First-principles data

* amorphous GeS2, reaction S-S + HF → S-F + H-S of one molecule with one S-S bond, at one 2.06 Å bond picked for a low transition state, with the attacked S bonded to 2 S, and the leaving S to 1 S and 1 Ge at an angle of 96° to the bond: PBE0-D3(BJ) on r²SCAN+rVV10 geometries (remark: barely checked against measurements; a learned potential made the glass; other bonds change too; probably about 0.2 eV too low, to judge by coupled cluster on molecules) barrier height ΔE‡ relative to the infinitely separated molecule and glass 2.15 eV, Ea (from the molecule's lowest state next to the bond) 2.40 eV
* bare Mo(110), reaction MoO2Cl2 → MoO2Cl* + Cl* at a full inhibitor layer of ethanol (bound by EtOH → C2H5O* + ½ H2; 5.9 per nm²), less one molecule per cell,, 1.54 nm² cell: optB88-vdW//r²SCAN+rVV10 (remark: not checked against measurements; an unconfirmed saddle; the reference layer relaxed to a lower form) saddle-point energy relative to the isolated reactants -3.85 eV, activation energy from the adsorbed state 0.01 eV
* Si40O40N18C10H14 model of amorphous SiOCN with 11 at.% hydrogen, reaction Si-O + HF → Si-F + H-O of one molecule with one Si-O bond, at one 1.65 Å bond picked for a low transition state, with the attacked Si bonded to 1 O, 2 N and 1 C, and the leaving O to 2 Si at an angle of 121° to the bond: PBE0-D3(BJ) on r²SCAN+rVV10 geometries (remark: barely checked against measurements; the glass is a bond-switching model; probably about 0.2 eV too low, to judge by coupled cluster on molecules; the highest of 2 saddles) barrier height ΔE‡ relative to the infinitely separated molecule and glass 0.25 eV, Ea (from the molecule's lowest state next to the bond) 0.82 eV
* amorphous Al2O3 with 7.2 OH/nm², reaction OH* + phenol → OPh* + H2O, slab cell with a surface area of 1.11 nm²: HSE06-D3(BJ)//r²SCAN+rVV10 (remark: r2SCAN+rVV10 missed its lab check on barriers; one patch of a glass that a learned potential made; the slab has a lower form) saddle-point energy relative to the isolated reactants -0.45 eV
* W (110), bare, reaction Hf(NEtMe)4 → C12H31HfN4* + H* (by C-H scission; Hf(NEtMe)4 = tetrakis(ethylmethylamido)hafnium) at a full inhibitor layer of acetylacetone (enol) (bound by Hacac → C5H7O2* + ½ H2; 2.7 per nm²), slab cell with a surface area of 1.48 nm²: optB88-vdW//r²SCAN+rVV10 (remark: not checked against measurements) saddle-point energy relative to the isolated reactants 1.14 eV, activation energy from the adsorbed state 2.23 eV, transition-state destabilization by the inhibitor (positive if raised), inhibited minus uninhibited surface at their respective best sites 3.86 eV
* amorphous Ta2O5 with 4.7 OH/nm², reaction O-H* + HfCl4 → O-HfCl3* + HCl at a full inhibitor layer of aniline (bound by aniline + OH* → C6H6N* + H2O; 3.9 per nm²), less one molecule per cell,, slab cell with a surface area of 1.27 nm²: HSE06-D3(BJ)//r²SCAN+rVV10 (remark: not checked against measurements; one patch of a glass that a learned potential made; the slab has a lower form) saddle-point energy relative to the isolated reactants -0.32 eV, activation energy from the adsorbed state 0.94 eV, transition-state destabilization by the inhibitor (positive if raised), inhibited minus uninhibited surface at their respective best sites 1.24 eV, ΔEr for forming the adsorbed products from the non-interacting reactants -0.77 eV, overall energy change of reaction from isolated reactants to isolated products -0.60 eV
* amorphous SiO2 with 4.1 OH per nm², reaction [C4H9O3P]H* + MoF6 → [C4H9O3P]MoF5* + HF at a full inhibitor layer of butylphosphonic acid (bound by BuPO3H2 + OH* → PC4H10O3* + H2O; 3.4 per nm²), 1.45 nm² cell: rev-vdW-DF2//r²SCAN+rVV10 (remark: not checked against measurements; from a constrained structure, not a true saddle; one patch of a glass that a learned potential made; the products lie above the transition state; the slab has a lower form; the top may be a constrained point on the way into the layer) saddle-point energy relative to the isolated reactants 0.27 eV
* amorphous TiO2 with 4.1 OH/nm², reaction O-H* + Ru(tmm)(CO)3 → O-Ru(CO)3(tmm·H)* (Ru(tmm)(CO)3 = tricarbonyl(trimethylenemethane)ruthenium) at a full inhibitor layer of aniline (bound by aniline + OH* → C6H6N* + H2O; 2.7 per nm²), less one molecule per cell,, slab cell with a surface area of 1.46 nm²: r²SCAN+rVV10 (remark: not checked against measurements; an unconfirmed saddle; one patch of a glass that a learned potential made) saddle-point energy relative to the isolated reactants 0.35 eV, activation energy from the adsorbed state 1.12 eV, transition-state destabilization by the inhibitor (positive if raised), inhibited minus uninhibited surface at their respective best sites 0.06 eV
* amorphous HfO2 with 6.7 OH/nm², reaction O-[C3H9Si]* + HfCp2Cl2 → O-Hf(C5H5)2Cl* + [C3H9Si]Cl (HfCp2Cl2 = dichlorobis(cyclopentadienyl)hafnium) at a full inhibitor layer of (dimethylamino)trimethylsilane (bound by SiMe3(NMe2) + H* → SiC3H9* + C2H7N; 2.5 per nm²), slab cell with a surface area of 1.19 nm²: HSE06-D3(BJ)//r²SCAN+rVV10 (remark: not checked against measurements; a higher saddle may lie on the way; an unconfirmed saddle; one patch of a glass that a learned potential made) saddle-point energy relative to the isolated reactants 2.53 eV, activation energy from the adsorbed state 3.48 eV
* hydroxylated (-111) surface of monoclinic ZrO2, with 4.5 bridging OH groups per nm², reaction O-H* + Ru(tmm)(CO)3 → O-Ru(CO)3(tmm·H)* (Ru(tmm)(CO)3 = tricarbonyl(trimethylenemethane)ruthenium) at a full inhibitor layer of trimethoxy(propyl)silane (bound by Si(nPr)(OMe)3 + H* → SiC5H13O2* + CH4O; 2.3 per nm²), less one molecule per cell,, slab cell with a surface area of 1.33 nm²: HSE06-D3(BJ)//r²SCAN+rVV10 (remark: not checked against measurements; from a constrained structure, not a true saddle; the true top may be higher) saddle-point energy relative to the isolated reactants 0.06 eV, activation energy from the adsorbed state 1.22 eV, transition-state destabilization by the inhibitor (positive if raised), inhibited minus uninhibited surface at their respective best sites -0.13 eV
* amorphous Si3N4 with 4.3×10¹⁴ cm⁻² NH2 and 4.3×10¹⁴ cm⁻² NH, reaction Mo(PhEt)2 → Mo(PhEt)* + PhEt (Mo(PhEt)2 = bis(ethylbenzene)molybdenum) at a full inhibitor layer of butanal (bound by butanal → C4H8O*; 0.9 per nm²), slab cell with a surface area of 1.16 nm²: r²SCAN+rVV10 (remark: not checked against measurements; from a constrained structure, not a true saddle; its edge-sharing tetrahedra may be unusually reactive; one patch of a glass that a learned potential made; the slab has a lower form) saddle-point energy relative to the isolated reactants 0.37 eV, transition-state destabilization by the inhibitor (positive if raised), inhibited minus uninhibited surface at their respective best sites -0.43 eV
* a-SiN:H with 20 at.% H (Si44N62H26 model), reaction Si-H + HF → Si-F + H2 of one molecule with one Si-H bond, minimum from a search over such bonds: PBE0-D3(BJ) on r²SCAN+rVV10 geometries (remark: barely checked against measurements; the glass is a bond-switching model; probably about 0.2 eV too low, to judge by coupled cluster on molecules) barrier height ΔE‡ relative to the infinitely separated molecule and glass 0.57 eV
* bare Cu(111), reaction Hf(NEtMe)4 → C12H31HfN4* + H* (by C-H scission; Hf(NEtMe)4 = tetrakis(ethylmethylamido)hafnium) at a full inhibitor layer of acetylacetone (enol) (bound by Hacac → C5H7O2* + ½ H2; 2.7 per nm²), 1.48 nm² cell: optB88-vdW//r²SCAN+rVV10 (remark: not checked against measurements; the inhibitors move aside, over an unknown barrier) saddle-point energy relative to the isolated reactants 0.21 eV, activation energy from the adsorbed state 1.61 eV, transition-state destabilization by the inhibitor (positive if raised), inhibited minus uninhibited surface at their respective best sites 1.14 eV
* OSG network (SiCOH) of composition Si27C18O45H54 with 1.5 silicon atoms per CH3 group, reaction Si-O + HF → Si-F + H-O of one molecule with one Si-O bond, for one 1.64 Å Si–O bond selected for low transition-state energy, attacked Si coordinated by 3 O and 1 C, leaving O by 2 Si, Si–O–Si angle 127°: rev-vdW-DF2 on r²SCAN+rVV10 geometries (remark: barely checked against measurements; the glass is a bond-switching model; probably about 0.2 eV too low, to judge by coupled cluster on molecules) barrier height ΔE‡ relative to the infinitely separated molecule and glass 0.62 eV, Ea (from the molecule's lowest state next to the bond) 0.98 eV
* fluorosilicate glass (SiOF) with 7% F (modelled as Si36F8O68), reaction Si-F + H2O → Si-OH + HF of one molecule with one Si-F bond, lowest found in a search over such bonds: r²SCAN on r²SCAN+rVV10 geometries (remark: barely checked against measurements; the glass is a bond-switching model; probably about 0.2 eV too low, to judge by coupled cluster on molecules) barrier height ΔE‡ relative to the infinitely separated molecule and glass 0.82 eV
* bare TiN(100) slab, reaction [C2F3O2]* + Ru(tmm)(CO)3 → [C2F3O2]Ru(tmm)(CO)2* + CO (Ru(tmm)(CO)3 = tricarbonyl(trimethylenemethane)ruthenium) at a full inhibitor layer of CF3COOH (bound by CF3COOH → C2O2F3* + ½ H2; 5.6 per nm²), less one molecule per cell,, slab cell with a surface area of 1.78 nm²: optB88-vdW//r²SCAN+rVV10 (remark: not checked against measurements; from a constrained structure, not a true saddle) saddle-point energy relative to the isolated reactants 4.55 eV